Simulation summary

optB88-vdW run on Ca2Pt3Cu (space group R-3m) finished: density of states N(E) averaged over approximately E_F ± 0.4 eV = 0.479 states/eV per atom
r2SCAN run on Cu8Au3 (space group C2/m), neutral copper monovacancy (V(Cu)) (site 3 of 4), 33-atom simulation cell finished: density of states N(E) averaged over approximately E_F ± 0.4 eV = 0.295 states/eV per atom